crystal, system, method, remark, Δ‡G at 25 °C (greatest increase from the reactants or any preceding local minimum) [kJ/mol]
HF2⁻-induced Si–O bond scission in Si(CH3)2(OH)–OSi(OH)3 (low-k OSG cluster model) in aqueous solution, "extra explicit waters: 3, etchant: 1 M, mechanism: direct (no adduct), path: alternative to the lowest found", LC-ωPBE-D3(BJ)/SMD//B3LYP-D4, this method missed its lab check, 89.0